First-principles data

ordered Ba₀.₅Ca₀.₅PbSn₂O₆ in P4/mmm, tetragonal
functional: DFT-PBEsol
formation energy: -1.9 eV/atom

Ti2O3, (11-20) film, about 8 Å thick
functional: HSEsol
remark: doubtful
calculated smallest direct gap: 0.456 eV

Cs2Ni3S4 in Fmmm, (110) surface, 5.0 Å film
functional: DFT-PBEsol
largest spin moment on one atom: 0.581 μB

AuCsSe₃(110) surface in C2/c, monoclinic, 11.0 Å film
functional: r2SCAN+rVV10
ionization potential: 5.3 eV

Ni₂TaTe₃ in P2₁/m, monoclinic, 2D form, 1 layer
functional: HISS
work function: 5.0 eV

In₄AgY₅ in P4/mmm, tetragonal
functional: r2SCAN+SOC
formation energy: -0.6 eV/atom

ordered PtS₁.₅Se₀.₅, 2D form
functional: DFT (r2SCAN)
electron affinity: 4.6 eV

TaCrN in P31m
functional: DFT (r2SCAN)
calculated band gap: 0.0 eV

Y₂Se₃(010) surface in C2/c, monoclinic, 18.0 Å film
functional: DFT (r2SCAN)
electron affinity: 3.7 eV

D019 Ir₃W in P6₃/mmc, hexagonal, substitutional Ru on the W site, 1 in 6
functional: SG4
remark: doubtful: it includes the strain energy of another functional's geometry
substitution energy: 1.7 eV

ordered Hf₀.₅Zr₀.₅Se₀.₅Te₁.₅ in Cm, monoclinic, substitutional Sb on the Te site (site 2 of 3), 1 in 18
functional: r2SCAN+D3(BJ)
lattice constant a: 14.88 Å
lattice constant b: 3.915 Å
lattice constant c: 6.795 Å
mean distance from the doped site to its 3 nearest neighbours: 2.858 Å
change in volume per atom: -1.042 %

PdCo₂La₆(112̄0) surface in P3̄1m, trigonal, 7.0 Å film
functional: HSE12s
density of states within about 0.2 eV of the Fermi level: 0.884 states/eV per atom

AlAgSe₂(101̄0) surface in R3̄m, rhombohedral, 6.4 Å film
functional: DFT (r2SCAN)
electron affinity: 4.6 eV

Nb₂Ta₅C₇ in R3̄m, rhombohedral, substitutional vanadium on the Ta site (site 2 of 3), 6.67% V
functional: DFT-PBEsol
density of states within about 0.4 eV of the Fermi level: 0.344 states/eV per atom

BiNiSe in P2₁3, cubic, neutral Bi-on-Ni antisite defect, 24-atom cell
functional: r2SCAN+rVV10
density of states within about 0.4 eV of the Fermi level: 0.411 states/eV per atom

AlCo₂Mo(110) surface in Fm3̄m, cubic, 6.2 Å film
functional: DFT-PBEsol
magnetic moment: 0.1 μB/atom

Y₈C₄Bi in C2/m, monoclinic
functional: r2SCAN+SOC
density of states within about 0.4 eV of the Fermi level: 0.684 states/eV per atom

PbO₂, thin (110)-oriented layer, about 9 Å thick, with Se for the outermost O
functional: hybrid DFT (HSE06)
ionization potential: 7.1 eV

ZnCuLa₂Si₂ in P6̄m2, hexagonal
functional: DFT (r2SCAN)
lattice constant a: 4.194 Å
lattice constant c: 8.695 Å

SnPb₄SeTe₄(112̄0) surface in R3̄m, rhombohedral, 6.7 Å film
functional: optB88-vdW
remark: doubtful: it includes the strain energy of another functional's geometry
surface energy: 0.6 J/m2

Ca2AlBiO6 in P21/c
functional: TM
electron effective mass: 0.61 m_e

InPdTiMg in P4mm, tetragonal
functional: BEEF-vdW
density of states within about 0.4 eV of the Fermi level: 0.839 states/eV per atom

In2GaAlP2As2 in C2
functional: hybrid DFT (HSE06)
transverse speed of sound in a polycrystal: 2.955 km/s
elastic Debye temperature: 338.8 K

RuSr₂H₆(110) surface in Fm3̄m, cubic, 5.3 Å film
functional: DFT (r2SCAN)
electron affinity: 1.4 eV

WTiK₂N₄ in I4̄, tetragonal, neutral Ti monovacancy, 40-atom cell
functional: hybrid DFT (HSE06)
calculated widest gap near the Fermi level: 1.633 eV
calculated gap between filled and empty levels: 1.042 eV
net spin moment of the cell: 4 μB
largest spin moment on one atom: 0.483 μB

Nb₂TaSi₂(101) surface in P4/mbm, tetragonal, 12.3 Å film
functional: DFT (r2SCAN)
mean distance to the nearest neighbour: 2.515 Å
distance between the film's outermost nuclei: 11.71 Å
shortest distance between two atoms: 2.380 Å

ordered YPt₂In₀.₅Al₀.₅(101̄0) surface in P3̄m1, trigonal, 11.5 Å film
functional: OFR2
remark: doubtful: it includes the strain energy of another functional's geometry
surface energy: 1.8 J/m2

ZrY₃O in Pm3̄m, cubic, neutral native Y interstitial, 40-atom cell
functional: BLYP
density of states within about 0.4 eV of the Fermi level: 1.027 states/eV per atom

AlCu₆(0001) surface in R3̄m, rhombohedral, 14.3 Å film
functional: DFT (r2SCAN)
surface energy: 1.6 J/m2

Rh2AgSn4 in R-3m, (10-11) surface, 7.3 Å film
functional: DFT (r2SCAN)
surface energy: 0.8 J/m2

Ni₂FeMn₂ in C2/m, monoclinic
functional: DFT-PBEsol
volume: 11 Å³/atom

Pd12CuSn3 in P4/mmm, Bi substituting for Sn (site 1 of 2), 1 in 6
functional: PET-OMAD-S (machine-learned potential)
substitution energy: 1.1 eV